germanium [Fd-3m], Mn_Ge at the 90° Shockley partial, Burgers vector 1/6⟨112⟩, line along ⟨110⟩, glide plane (111), core structure: glide set, with the double-period reconstruction, one defect per 16.1 Å of line
functional: r2SCAN
distance from Mn to its nearest atom (at the core, charge -1): 2.42 Å
Löwdin charge of Mn (at the core, charge -1): 0.98 e
Hirshfeld moment of Mn (at the core, charge -1): 3.94 μB
distance of its best site from the core's centre (charge -1): 0.9 Å
excess Voronoi volume of its best site in the clean core (charge -1): 2.6 %

indium monophosphide [F-43m], Mn substituting for In at the P core of the Lomer edge dislocation, Burgers vector 1/2⟨110⟩, line along ⟨110⟩, glide plane (001), core structure: 5/7 ring, one defect per 16.7 Å of line
functional: r2SCAN
remark: the crystal between the cell's cores is strongly sheared
distance from Mn to its nearest atom (at the core, charge -1): 2.49 Å
Löwdin charge of Mn (at the core, charge -1): 1.10 e
Hirshfeld moment of Mn (at the core, charge -1): 4.45 μB
distance of its best site from the core's centre (charge -1): 3.2 Å
excess Voronoi volume of its best site in the clean core (charge -1): 7.1 %

an extra Mn atom in organosilicate glass (SiCOH) with CH2 as a quarter of its bridges, charge 0, mean over cells' lowest sites
functional: r2SCAN
remark: this method missed its lab check; the glass is a bond-switching model
distance from Mn to its nearest atom: 1.68 Å